Simulation summary

methyl-functionalized amorphous SiO2 (model of SiOCH) with 2.8 Si-CH3/nm² and 1.4 OH/nm², tris(tert-butoxy)(hydroxy)silane adsorbed, lateral cell area 1.45 nm², under 10 Pa of gas; transition-state theory on optB88-vdW//r2SCAN+rVV10 (remark: not checked against measurements; one patch of a glass that a learned potential made; the slab may have a lower form); log₁₀ of the equilibrium fractional surface coverage of the undissociated molecule at 250 °C, reactions excluded -3.6